{"compound": "SnCuS3", "space_group": "R-3", "system": "-2.25% [0001] uniaxial strain", "method": "r²SCAN+D3(BJ)", "remark": "without LO-TO splitting", "highest phonon wavenumber at q = 0 (without LO–TO splitting) [cm^-1]": 351}